[r²SCAN+U] CoPO4 (Pnma), T = 300 K: frequency below which heat is carried (50%) = 71 cm-1, frequency below which heat is carried (90%) = 169 cm-1
[r²SCAN and HSE06] CuSeO4 (Pnma): highest polar longitudinal frequency = 962 cm-1